DFT results

Fr4Ag3F10 in I4/mmm; DFT-r2SCAN; magnetisation 0.053 T; spin polarisation at Fermi level -7 %
Y6Ir5Au in Immm; DFT-r2SCAN (remark: metallic, and in good metals electrons carry most of the heat); bulk over shear modulus 2.93; longitudinal sound speed 4.07 km/s; transverse sound speed 1.97 km/s; mean sound speed 2.22 km/s; Debye temperature 241 K; minimum lattice thermal conductivity 0.60 W/(m K)
Hg2SiS4 in I-42m; r²SCAN+rVV10 shifted to the HSE06 gap; calculated onset above band gap 0.19 eV; onset of direct absorption at 10 per μm 3.16 eV; direct absorption at 589 nm 0.00 per μm; efficiency of an ideal solar cell 0.5 μm thick by direct absorption 12.4 %
C9H15ClN2O3 in P2_1; r²SCAN+rVV10; nearest neighbours (H–O) 0.98 Å; nearest neighbours (H–N) 1.02 Å; nearest neighbours (C–H) 1.08 Å; nearest neighbours (C–O) 1.23 Å; nearest neighbours (C–C) 1.39 Å; nearest neighbours (H–Cl) 2.07 Å
Au3In2 in P-3m1; DFT-r2SCAN; permittivity at 633 nm (ε1) -17; permittivity at 633 nm (ε2) 19
LiGdNiSn in F-43m; DFT-r2SCAN; volume 17.7 Å³ per atom
CoTi2O5 in Cmcm; r²SCAN+U; elastic constant (C11) 330 GPa; elastic constant (C12) 164 GPa; elastic constant (C13) 121 GPa; elastic constant (C22) 292 GPa; elastic constant (C23) 118 GPa; elastic constant (C33) 278 GPa
CeZrN2Te in P2_1/m; DFT-r2SCAN; field gradient Vzz (Zr) 11.1 ×10²¹ V/m²; field gradient's asymmetry (Zr) 0.51; quadrupole coupling size (Zr) 47.1 MHz; highest NQR line (Zr) 13.5 MHz; field gradient Vzz (Te) -3.56 ×10²¹ V/m²; field gradient's asymmetry (Te) 0.73
Sr2Zn3GaGe4 in P-4m2; DFT-r2SCAN; states at the Fermi level 0.16 per eV per atom
Tl2BaThSe4 in P2/m; r²SCAN+rVV10; energy of formation -1.51 eV per atom
La2Ni4As3P in P-4m2; DFT-r2SCAN; plasma frequency 3.65 eV; rms Fermi velocity 4.72 ×10⁵ m/s; resistivity times mean free path 18.6 ×10⁻¹⁶ Ω m²; lowest plasma frequency 2.67 eV; highest plasma frequency 4.05 eV; resistivity times mean free path along best axis 14.7 ×10⁻¹⁶ Ω m²
CsTaCl6 in C2/c; r²SCAN+rVV10; calculated least direct gap with spin-orbit coupling 3.10 eV
CaMgBi in I4/mmm; r²SCAN+rVV10; mean Bader basin volume (Ca) 15.7 Å³; mean Bader basin volume (Mg) 14.1 Å³; mean Bader basin volume (Bi) 53.8 Å³
LaIrSbO6 in P312; DFT-r2SCAN; energy of formation -1.98 eV per atom
Ca2Ni3PdSn4 in P-4m2; DFT-r2SCAN; resistivity times mean free path along worst axis 28.5 ×10⁻¹⁶ Ω m²
Ti2Ni9Pd in P4/mmm; DFT-r2SCAN; volume 11.5 Å³ per atom
BaPd5Si3 in Cmcm; DFT-r2SCAN; energy of formation -0.74 eV per atom
PtRhSe4 in C2/m; r²SCAN+rVV10; unscreened plasma energy of free electrons 3.86 eV; least unscreened plasma energy over polarisations 3.04 eV; lowest plasmon 21.62 eV; sunlight absorbed by an opaque piece 48 %; daylight through a 10 nm film 23 %; width of hyperbolic range 0.00 eV
MnNi4Cu3 in P2/c; DFT-r2SCAN; volume 11.2 Å³ per atom
Sc6PtSe2 in P-62m; DFT-r2SCAN; energy of formation -1.07 eV per atom
VPd2Au6 in C2/m; DFT-r2SCAN; volume 16.6 Å³ per atom
InGa3 in P6_3/mmc; DFT-r2SCAN; energy of formation 0.15 eV per atom
Sc2InAl in Cmmm; DFT-r2SCAN; interband ε2 (3 eV) 15; interband ε2 (5 eV) 11
Cu3MnTe2S2 in Cmm2; DFT-r2SCAN; mean Bader basin volume (Cu) 14.6 Å³; mean Bader basin volume (Mn) 11.4 Å³; mean Bader basin volume (Te) 35.6 Å³; mean Bader basin volume (S) 25.9 Å³
Cs3SbTe4 in I-43m; DFT-HSE06; calculated least direct gap 1.54 eV; calculated band gap with spin-orbit coupling 1.35 eV; calculated least direct gap with spin-orbit coupling 1.47 eV
LiSr2RuO6 in P2_1/c; DFT-r2SCAN; resistivity times mean free path along worst axis 42.9 ×10⁻¹⁶ Ω m²; spin polarisation of current 100 %
TiIrGe in P-6m2; DFT-r2SCAN; log moment slope with log volume 1.74; hydrostatic bulk modulus 202 GPa
NbV6W5 in Immm; DFT-r2SCAN; nearest neighbours (V–W) 2.64 Å; nearest neighbours (Nb–V) 2.68 Å
Sc4Zr3TaN8 in R-3m; DFT-r2SCAN; interband ε2 (3 eV) 2.0; interband ε2 (5 eV) 5.2
C20H20F6O4PS12 in P-1; r²SCAN+rVV10; interband ε2 (3 eV) 1.9; interband ε2 (5 eV) 1.8
Ba5Se4Br in Immm; r²SCAN+rVV10; electrons per atom (filled shells, Ba 5p) 6.0; band centre from the Fermi level (filled shells, Ba 5p) -14.75 eV; electrons per atom (filled shells, Se 4p) 5.4; band centre from the Fermi level (filled shells, Se 4p) -3.64 eV; electrons per atom (filled shells, Br 4p) 5.8; band centre from the Fermi level (filled shells, Br 4p) -6.37 eV
LiAmSiO4 in P21/c; DFT-r2SCAN; volume 12.7 Å³ per atom